DFT results

According to DD-PBE0 on r2SCAN+rVV10 geometries, rutile TiO2 with 1 Ti replaced by Sn in a supercell of 8 formula units (fully relaxed, space group C2/m) (remark: not checked against measurements) has a calculated electronic band gap of 3.21 eV.

At the r2SCAN+rVV10 level, the reaction Hf(NMe2)3* → Hf(NMe2)2* + NMe2* (further dissociation; following Hf(NMe2)4 → Hf(NMe2)3* + NMe2*; the grafted Hf is bonded to one N of the surface) on bare TiN(100) (1.16 nm² cell) (remark: not checked against measurements; its electronic state is in doubt) shows a reaction energy to the product, at the best site found of 1.86 eV.